Simulation summary

Crystal & Space group & Case & Functional & Remark & Result \\
\hline
Ir$_{2}$LaSi$_{2}$ & I4/mmm & r²SCAN geometry & GGA-PBEsol & - & G/A (ballistic) across (001) 0.535 ×10¹⁵ S/m²; G/A (ballistic) across (100) 0.324 ×10¹⁵ S/m²; G/A (ballistic) across (110) 0.312 ×10¹⁵ S/m²; G/A (ballistic) across (101) 0.369 ×10¹⁵ S/m²; G/A (ballistic) across (111) 0.343 ×10¹⁵ S/m² \\
the gas-phase reaction Al(CH3CH(CH2)CH3)2I → Al(CH3CH(CH2)CH3)(CH3)I + CH3CHCH2 & - & - & r²SCAN-D4//PBE0-D3(BJ) & the same calculation in ωB97M-V missed its lab check on main-group barriers & enthalpy of activation at 298 K for a single step 126.6 kJ/mol \\